[LAK on r2SCAN geometries] InGaZnO4 with an amorphous structure, O atom (bonded to 1 Ga and 3 Zn; 3.66 Å from the defect) at interstitial H (charge -1; as a hydroxyl; nearest metals Zn at 2.6 Å, Zn at 2.7 Å, In at 2.7 Å, In at 2.9 Å and Zn at 3.4 Å) (remark: such values missed their lab check; a learned potential made the glass; it may ionize in a larger cell; metals trap two of the electrons, and in HSE06 such forms are almost never as stable as charge +1): ¹⁷O QCC (C_Q) = 1.88 MHz